First-principles data

r2SCAN on HSE06 geometries run on monoclinic HfO2 in P21/c, S on O's site next to W on Hf's site, charge +1, spin 1/2, on the O site with 4 Hf at a mean 2.20 Å, about C1 symmetry, nucleus: O with 1 W at 1.86 Å and 2 Hf at 2.12 to 2.21 Å, 1.86 Å from the atom with the most spin (remark: in a test radical the isotropic part was over 25% off the all-electron value) finished: ¹⁷O isotropic hyperfine coupling constant = -1.55 MHz, uniaxial hyperfine constant b of the oxygen-17 nucleus (A∥ = a + 2b) = -7.00 MHz
DD-PBE0 on HSE06 geometries run on monoclinic ZrO2 in P21/c, Y on Zr's site, charge +1, spin 1, about C1 symmetry, nucleus: O with 3 Zr at 2.07 to 2.14 Å, 5.01 Å from the atom with the most spin (remark: a lower, rearranged state exists) finished: ¹⁷O isotropic hyperfine coupling constant = -2.14 MHz, uniaxial hyperfine constant b of the oxygen-17 nucleus (A∥ = a + 2b) = -2.42 MHz, CQ(¹⁷O) = 0.90 MHz, Voronoi atomic spin population ρ = 0.028 electrons